Calculated properties

With r2SCAN+rVV10//rev-vdW-DF2, we obtain for the reaction MoO2Br2* → MoO2Br* + Br* on Mo(321) precovered with 10.8 H per nm² (1.11 nm² cell) (remark: the same calculation in rev-vdW-DF2 missed its lab check on clean surfaces' barriers; it may split as it lands; a ligand has nearly left the adsorbed molecule; the layer rearranges into a higher form than its reference, and a lower one may exist) a transition-state energy relative to the adsorbed reactant of 0.19 eV.
With binary-encounter-Bethe (BEB) theory on G0W0 levels//ωB97X-D3(BJ), we obtain for gaseous W(tBu)F5 (name: (tert-butyl)pentafluorotungsten) (remark: not checked against measurements) a σ_ion (total, electron impact, 12 eV) of 0.141 Å², a σ_ion (total, electron impact, 15 eV) of 0.986 Å², a σ_ion (total, electron impact, 20 eV) of 4.76 Å², a σ_ion (total, electron impact, 30 eV) of 11.5 Å², a σ_ion (total, electron impact, 50 eV) of 18.0 Å² and a σ_ion (total, electron impact, 70 eV) of 20.3 Å².
With r2SCAN+rVV10, we obtain for the ligand transfer F* + AlCl2(CH3) → Cl* + AlFCl(CH3), which hands Cl to a top La atom (originally bonded to 9 F) on (0001) LaF3 surface (1.33 nm² cell) (remark: other bonds change too) a bond distance of the new Cl–La bond in the final state of 3.11 Å.
Calculations on F atom elimination from TeF6 upon gas-phase electron capture to leave the TeF5⁻ anion with CCSD(T)//ωB97X-D3(BJ) (remark: not checked against measurements) yield a thermochemical reaction threshold ΔE(0 K) of -0.64 eV.